trigonal CoNi2Si6 (P-3m1, #164); PBE; density of states within about 0.2 eV of the Fermi energy: 0.201 states/eV per atom